Calculated properties

r2SCAN gives Na migration by the interstitial mechanism in Ti2N [P42/mnm] a magnetic moment of Na (at the transition state) of 0 μB, a relaxation volume (at the transition state) of 11.0 Å³, a shortest Na-Ti distance (at the transition state) of 2.27 Å and a shortest Na-N distance (at the transition state) of 2.42 Å.
r2SCAN gives Na migration by the interstitial mechanism in TaB2 [P6/mmm] a magnetic moment of Na (in the lowest state) of 0 μB, a relaxation volume (in the lowest state) of 23.7 Å³, a shortest Na-B distance (in the lowest state) of 2.06 Å and a shortest Na-Ta distance (in the lowest state) of 2.60 Å.